Computed values

harmonic transition-state theory on r²SCAN+rVV10//rev-vdW-DF2 predicts that the reaction SiH2CH3* → SiHCH3* + H* on Si/Ti-terminated C54-TiSi2(131) (axes a < b < c) (remark: the same calculation in rev-vdW-DF2 missed its lab check on barriers) has a log10 of the forward rate constant in s⁻¹ (200 °C) of 10.0, a log10 of the forward rate constant in s⁻¹ (300 °C) of 10.6, a log10 of the forward rate constant in s⁻¹ (400 °C) of 11.1 and a log10 of the backward rate constant in s⁻¹ (300 °C, per site at unit coverages) of 9.6.